First-principles data

According to DFT (r2SCAN), orthorhombic NiIrSn3 (Pnma) has a crystal density of 10.21 g/cc, a formation energy with respect to competing phases of 37 meV/atom, an atomisation energy per atom of 4.50 eV/atom and a Fermi-level density of states of 0.29 per eV per atom. At the DFT (r2SCAN) level, příbramite (CuSbSe2) (Pnma) shows a crystal density of 5.92 g/cc, a formation energy with respect to competing phases of -11 meV/atom and an atomisation energy per atom of 3.12 eV/atom. At the DFT (r2SCAN) level, rhombohedral CsSc4B4O2N (R3m) shows a crystal density of 4.56 g/cc, a formation energy with respect to competing phases of 146 meV/atom, an atomisation energy per atom of 6.02 eV/atom and a Fermi-level density of states of 0.21 per eV per atom. At the DFT (r2SCAN) level, monoclinic NdAc7O8Te4 (P2_1/m) shows a crystal density of 8.09 g/cc and a formation energy with respect to competing phases of 5 meV/atom. At the DFT (r2SCAN) level, monoclinic CaZr2O5 (C2/c) shows a crystal density of 4.83 g/cc and an atomisation energy per atom of 7.00 eV/atom. At the DFT (r2SCAN) level, monoclinic Ca2RuNbO6 (P2_1/c) shows a crystal density of 5.22 g/cc, a formation energy with respect to competing phases of 24 meV/atom and an atomisation energy per atom of 6.08 eV/atom. At the DFT (r2SCAN) level, hexagonal YPtAs (P6_3/mmc) shows a crystal density of 9.84 g/cc, a formation energy with respect to competing phases of -28 meV/atom, an atomisation energy per atom of 5.60 eV/atom and a Fermi-level density of states of 0.23 per eV per atom. According to r2SCAN+rVV10, tetragonal Sr2In2Ta3O10 (I4/mmm) has a crystal density of 6.93 g/cc, a formation energy with respect to competing phases of 74 meV/atom, an atomisation energy per atom of 6.57 eV/atom and a Fermi-level density of states of 0.09 per eV per atom.